Computed values

## C14 Laves phase Na2Ba
DFT-r2SCAN results
resistivity ρ at 300 K: 37 μΩ-cm

## hexagonal Ba2RhCu in P63/mmc
rev-vdW-DF2 results
ΔE_f: -0.2 eV atom⁻¹

## BaCu2S2 in Pnma
r²SCAN with the gap of HSE06, with independent particles results
film extinction coefficient at 193 nm: 1.19
real part of the film's complex refractive index at 193 nm: 2.22

## monoclinic SrTiGeO5 in P21/c
DFT-HSE06 results
computed E_g: 4.6 eV

## tetragonal Li2EuSiTe4 (1 0 1) surface in I-42m
DFT-r2SCAN results
γ_surf: 0.4 J/m2

## hexagonal YNi4In6 in P-6m2, spin-orbit: if heavy
linear response in r²SCAN results
r2SCAN e-ph coupling parameter λ (incl. SOC correction, if any): 0.40

## hexagonal Na3Se2S in P-62m
r²SCAN+rVV10 results
magnetization M: 0.0 μ_B/atom

## chalcopyrite zinc tin antimonide (2 1 1) surface
r²SCAN+rVV10 results
γ_surf: 0.7 J/m2

## CdSb4Te7 in P-3m1, (0001) surface
r²SCAN+D4 results
γ_surf: 0.1 J/m2

## tetragonal RbInTe2 in I4/mcm
r²SCAN with independent particles and HSE06's gap results
polarization-dependent absorption edge shift: 0.13 eV
high-frequency dielectric constant ε_∞ in the independent-particle approximation: 6.78
theoretical maximum solar cell efficiency for a film 500 nm thick: 6.3 %
absorption coefficient at 589 nm: 0.00 per μm

## triclinic Ni7PdGe8 (0 1 -1) surface in P-1, treated as non-magnetic
DFT-r2SCAN results
γ_surf: 1.4 J/m2

## monoclinic barium tungstate (BaWO4) in P21/c
r²SCANh results
magnetization M: 0.0 μ_B/atom

## rhombohedral antimony(III) telluride in R-3m
r²SCAN+rVV10 results
volumetric mass density: 6.33 g cm⁻³
decomposition energy (negative if stable): -36 meV per atom
cohesive energy (E_coh): 2.75 eV atom⁻¹
lab value: density 6.505 g/cm³ (trigonal), cohesive energy 2.53 eV per atom (heats of formation)

## monoclinic SbAs3Te6 in P21/m
r²SCAN+D4 results
ΔE_f: 0.0 eV atom⁻¹

## orthorhombic Ba2MgTe3 in Pnma
DFT-r2SCAN results
modulus of elasticity in shear: 17 GPa
elastic modulus (E): 44 GPa

## rhombohedral ZnMnF6 in R-3
DFT-r2SCAN results
modulus of elasticity in shear: 34 GPa
elastic modulus (E): 78 GPa